We ran r²SCAN+rVV10 on an unsupported (110) nanosheet comprising 8 cationic layers of m-HfO2 (P21/c) (with 3 HCl taken up on each face per 38 Å² cell) (remark: not checked against measurements; some molecules are loosely bound and turn easily; sensitive to the arrangement of H) and found that its relaxation of the metal-layer spacing d_1,2 compared with the bulk crystal (first layer on the side with the higher vacuum energy level) is 6.2 %, its relaxation of the metal-layer spacing d_2,3 compared with the bulk crystal (first layer on the side with the higher vacuum energy level) is -3.0 %, its relaxation of the metal-layer spacing d_3,4 compared with the bulk crystal (first layer on the side with the higher vacuum energy level) is 2.9 %, its relaxation of the metal-layer spacing d_4,5 compared with the bulk crystal (first layer on the side with the higher vacuum energy level) is -1.1 %, its relaxation of the metal-layer spacing d_5,6 compared with the bulk crystal (first layer on the side with the higher vacuum energy level) is 1.9 % and its relaxation of the metal-layer spacing d_6,7 compared with the bulk crystal (first layer on the side with the higher vacuum energy level) is -1.7 %.
We ran r²SCAN-D4//ωB97X-D3(BJ) on the gas-phase ion-pair formation e⁻ + TiCp2Cl → TiCp2⁺ + Cl⁻ + e⁻ (remark: not checked against measurements) and found that its 0 K thermochemical threshold energy is 6.61 eV.
When Ru substituting for Al at the Σ3 (112)[1-10] symmetric tilt grain boundary in CsCl-type RuAl (1.15 solute atoms per nm²) is calculated with DFT-r2SCAN (remark: not checked against measurements), the lowest segregation energy relative to the same kind of site in bulk RuAl (negative if bound) is -0.98 eV.
We ran harmonic transition-state theory on RPBE//rev-vdW-DF2 on the H-elimination step cyclo[C(CH3)CH2CH2CH2CH2]* → cyclo[C(CH3)CH2CH2CH2CH]* + H* on an Al3Sc(111) slab with Al/Sc termination and found that its log10(k1/s⁻¹), forward step, T = 200 °C is 9.3, its log10(k1/s⁻¹), forward step, T = 300 °C is 10.0, its log10(k1/s⁻¹), forward step, T = 400 °C is 10.6 and its log₁₀(k_−1/s⁻¹), reverse step, per site with θ = 1 for each reacting adsorbate, T = 300 °C is 4.8.
When an O atom (bonded to 3 In and 1 Ga; 3.49 Å from the defect) at an O vacancy holding one H (charge -1; as H on metal; the missing O was bonded to 1 In, 1 Ga and 1 Zn; nearest metals Zn at 1.6 Å, In at 2.0 Å, Ga at 2.5 Å, Zn at 3.1 Å and Zn at 3.5 Å) in a-InGaZnO4 cooled at a rate of 270 × 10¹² K/s is calculated with DFT-r2SCAN (remark: such values missed their lab check; a learned potential made the glass; it may ionize in a larger cell; metals trap two of the electrons, and in HSE06 such forms are almost never as stable as charge +1; includes a lasting rearrangement of the glass), the ¹⁷O quadrupole coupling C_Q (eQV_zz/h) is 3.37 MHz and the quadrupole asymmetry parameter η is 0.44.
When the reaction P-O + NH3 → P-NH2 + H-O of one molecule with one P-O bond in phosphosilicate glass with one P to eight Si (modelled as Si32P4O74) (at one 1.56 Å bond picked as typical, with the attacked P bonded to 4 O, and the leaving O to 1 P and 1 Si at an angle of 143° to the bond) is calculated with PBE0-D3(BJ) on r²SCAN+rVV10 geometries (remark: barely checked against measurements; the glass is a bond-switching model; other bonds change too; probably about 0.2 eV too low, to judge by coupled cluster on molecules; the highest of 2 saddles; the H passes by way of another atom; includes the molecule's move from another atom, where it may react more easily; a higher saddle may lie on the way), the energy barrier relative to the most stable pre-reaction complex at the bond is 2.12 eV.
When C_Si-H_i in 4H-carborundum (4H polytype, charge +1, on the Si site with 4 C at 1.88 to 1.89 Å, atom: C with 3 C at 1.53 to 1.54 Å, part of the defect) is calculated with HSE06 ΔSCF on r²SCAN geometries (remark: such values missed their lab check), the C 1s BE shift referenced to the mean over C sites in the pristine host is 4.18 eV.
We ran PBEsol on r²SCAN+rVV10 geometries on Nb substituting for Ti at the 180° domain wall on (100) in tetragonal PbTiO3 (with a and b clamped to SrTiO3, charge +1, defect at (0.5, 0.5, 0.5) of the non-polar parent's cell, one defect per 145 Å² of wall, wall moving held flat) (remark: not checked against measurements) and found that its DW migration barrier, defect-free, same wall area is 0.756 eV.
When the gas-phase ligand exchange RhCl(CO)2 + AlH(CH3)2 → RhH(CO)2 + Al(CH3)2Cl is calculated with ωB97X-D3(BJ), the ΔSTS (298 K, 1 bar, singlet, step 2 of 2, vs. separated reactants) is -198.4 J/(mol K) and the change in zero-point energy from the free reactants to the transition state of step 2 of 2 on the singlet surface is 9.5 kJ mol⁻¹.
We ran DFT-r2SCAN on an O atom (of a hydroxyl; neighbours In at 2.27 Å (which has 6 O), In at 2.33 Å (6 O); H at 0.978 Å; 0.98 Å from the defect) at interstitial H (charge +1; as a hydroxyl; nearest metals In at 2.6 Å, In at 2.8 Å, In at 2.9 Å, In at 3.2 Å and In at 3.3 Å) in amorphous In2O3 (remark: not checked against measurements; a learned potential made the glass; without the cell's charged background, about 0.2 eV higher per unit of positive charge; with the core hole its sign may differ) and found that its O 1s binding energy shift without final-state effects, relative to the O average in the defect-free film is 0.83 eV and its initial-state O 1s core-level binding energy shift relative to the same atom in the defect-free structure is 1.28 eV.
We ran ωB97M-V//ωB97X-D3(BJ) on gaseous MoCl3(OtBu) (name: (tert-butoxo)trichloromolybdenum) and found that its 2S+1 (ground state) is 3.
We ran r²SCAN+rVV10 on rescaled r²SCAN geometries on hydrogen trapped by the carbon vacancy in hexagonal Ti2AlC (P63/mmc) (remark: not checked against measurements) and found that its common logarithm of the vacancy content per matrix atom that puts half of the H in H–vacancy complexes at 100 °C is -7.3, its common logarithm of the vacancy content per matrix atom that puts half of the H in H–vacancy complexes at 400 °C is -4.2 and its common logarithm of the vacancy content per matrix atom that puts half of the H in H–vacancy complexes at 800 °C is -2.7.
We ran DLPNO-CCSD(T)/CBS//B3LYP-D4 plus ωB97M-V/SMD solvation on hydrolysis of the Ge–Si bond in the SiGe cluster model GeH(SiH3)(OH)-SiH3 by H2O in aqueous solution (3 further explicit waters, in pure water, direct path with no adduct) (remark: this method missed its lab check; the change with temperature is unreliable; ωB97M-V's barriers for Ge and SiGe are far above those from measured etch rates) and found that its log10 k (Eyring, per bond, k in s⁻¹, 80 °C, pure water) is -15.5 and its log10 k (Eyring, per bond, k in s⁻¹, 160 °C, pure water) is -11.8.
When a polar o-phase (Pca21) ZrO2 (011) film with 8 layers of metal ions and vacuum on both sides (polar axis c, with 3 HF taken up on each face per 38 Å² cell) is calculated with r²SCAN+rVV10 (remark: not checked against measurements), the effective coordination number (ECoN) of cation layer 7 from the positive polar face is 6.6 and the effective coordination number (ECoN) of cation layer 8 from the positive polar face is 6.4.
We ran LAK + Landauer transport on interstitial oxygen at the asymmetric 35.4° Σ27 grain boundary (1 -4 1)/(-11 -4 5) in face-centred cubic copper (site ranked 12 of 91 from the most stable by a learned potential, 1.23 solute atoms per nm²) (remark: the same calculation in r2SCAN missed its lab check on pure metals' clean boundaries; the solute changed the boundary's structure) and found that its impurity-induced excess boundary resistance (resistance × area) is 0.131 fΩ m², its specific resistance (resistance × area) is 0.302 fΩ m², its mean electron reflectivity is 25.4 % and its Landauer conductance per unit area is 0.8418 ×10¹⁵ S/m².
When the reaction NH3* + Cl* → NH2* + HCl* on Al/Co-terminated CoAl(110) is calculated with harmonic transition-state theory on r²SCAN+rVV10//rev-vdW-DF2 (remark: the same calculation in rev-vdW-DF2 missed its lab check on barriers; the slab's lower magnetic state isn't used), the log10(kf/s⁻¹) at 200 °C, per site at unit coverages is -5.7, the log10(kf/s⁻¹) at 300 °C, per site at unit coverages is -2.5, the log10(kf/s⁻¹) at 400 °C, per site at unit coverages is -0.3 and the log₁₀(k_−1/s⁻¹), reverse step, per site with θ = 1 for each reacting adsorbate, T = 300 °C is 11.7.
We ran ωB97X-D3(BJ) on gaseous SnH3Ph (name: trihydrido(phenyl)tin) and found that its charge on the Sn atom from Hirshfeld population analysis (HPA) is 0.39 e, its stockholder (Hirshfeld) charge on each H atom attached solely to the central Sn is -0.09 e and its Hirshfeld charge on the phenyl ligand is -0.11 e.
We ran r²SCAN+rVV10 on zinc blende GaN with Ca on 25% of the cation sites and Hf on 25% of the cation sites (stress-free, one quasi-random Ga24Ca12Hf12N48 cell) (remark: not checked against measurements) and found that its total energy relative to the wurtzite structure is 106.9 meV per formula unit.
When the gas-phase dissociative electron attachment e⁻ + MeOCH2CH2OMe → CH3OCH2CH2O + CH3⁻ (parent molecule: 1,2-dimethoxyethane) is calculated with B2GP-PLYP-D3(BJ)//ωB97X-D3(BJ) (remark: not checked against measurements), the 0 K thermochemical threshold energy is 3.47 eV.
We ran r²SCAN on r²SCAN+rVV10 geometries on one HCl molecule in amorphous Si-O-C network in which 9% of the atoms are C and none are H (model stoichiometry Si42C10O64) (at one cell's lowest site, centred 3.29 Å from the nearest atom of the undisturbed glass, closest contact H to O 2.17 Å) (remark: not checked against measurements; the glass is a bond-switching model; for the intact gas, which may also react with the glass) and found that its E(host + dissolved gas) − E(host) − E(free gas) is -0.25 eV.
We ran ωB97X-D3(BJ) on gaseous SnH(OH)2⁺ (singlet, cation of: hydridodihydroxotin) and found that its center-to-ligand Sn-H separation is 1.667 Å, its center-to-ligand Sn-O separation is 1.881 Å, its smallest H–Sn–O bond angle is 121 deg, its widest angle at tin between Sn–H and Sn–O bonds is 130 deg and its bond angle ∠(O–Sn–O) is 110 deg.
When Hf-substitutional Cr in freestanding ML 1T-HfSe2 is calculated with DFT-HSE06 (remark: a carrier spreads over the cell; such sites, shapes and spins missed their lab check), the shortest Cr–Se bond length, charge state 0 is 2.60 Å and the Bader charge on Cr (q = 0) is 1.27 e.
When the reaction acac* → CH3C(O)CHC(CH2)O* + H* on Si-terminated NiSi2(111) (acac: acetylacetonate) is calculated with harmonic transition-state theory on RPBE//rev-vdW-DF2, the log10(k1/s⁻¹), forward step, T = 200 °C is 5.6, the log10(k1/s⁻¹), forward step, T = 300 °C is 6.7, the log10(k1/s⁻¹), forward step, T = 400 °C is 7.5 and the log₁₀(k_−1/s⁻¹), reverse step, per site with θ = 1 for each reacting adsorbate, T = 300 °C is 7.6.
We ran r²SCAN+rVV10 on the reaction Hf(NMe2)4 → Hf(NMe2)3* + NMe2* (dissociative adsorption) on clean (100) surface of TiN (1.16 nm² cell) (remark: crowded by its periodic images; its electronic state is in doubt) and found that its d(Hf–N) at the TS (bond cleaved) is 3.47 Å and its lower bound on the imaginary frequency of the transition state is 160 cm⁻¹.